At the r2SCAN meta-GGA level, rhombohedral SnV6La12 in R-3 (spin polarisation off) shows a D_calc of 6.20 g/cm³, a crystal binding energy relative to isolated atoms of 3.92 eV atom⁻¹ and a DOS at the Fermi level of 1.152 per eV per atom.